First-principles data

hexagonal Sc3AlN4 (space group #187) | DFT-LDA | volume 12.1 Å³ per atom
rhombohedral CaZnSn2O6 (space group #146) | GGA-PBE | mean electron mass 0.25 electron masses
MoS2, sheet, -0.8% uniaxial strain in its plane, at right angles to a shortest lattice vector | DFT-LDA | electron affinity 4.17 eV
rhombohedral Al4As3Sb (space group #160) | DFT-LDA | volume 23.8 Å³ per atom
SnSi3 (space group P-4m2) | GW (G0W0 from PBE) | calculated band gap 0.71 eV
monoclinic GeSi3 (space group #12) | SCAN | calculated smallest direct gap 1.103 eV
tetragonal TiSi3O8 (space group #122), I212121 configuration | HSE (remark: doubtful: it includes the strain energy of another functional's geometry) | energy relative to the P-4m2 order -13.58 meV/atom
CuFeSe2 (space group P-42m) | PW91 (remark: not the ground state; doubtful: it includes the strain energy of another functional's geometry) | energy of formation -0.12 eV per atom